DFT results

At the GGA-PBEsol level, NbW₄Mo [C2/m, monoclinic] shows a frequency of the lowest Γ-point optical mode (negative values denote imaginary frequencies) of 153.0 cm⁻¹.